formula & space group & system & method & net magnetic moment [μB/atom] \\
\hline
Mn$_3$Pt & P-4m2 & (001) biaxial strain, ε$_∥$ = -2.25%, ε$_⊥$ = 0 & DFT (r2SCAN) & 0.00 \\
NaLiMn2O4 & P2 & -3% uniaxial strain along [001] & DFT (PBEsol) & 0.00 \\
NiCl$_2$ & P4$_2$nm & - & DFT-LDA & 0.00 \\
BiI3-type FeCl$_3$ & - & - & HSEsol & 0.00 \\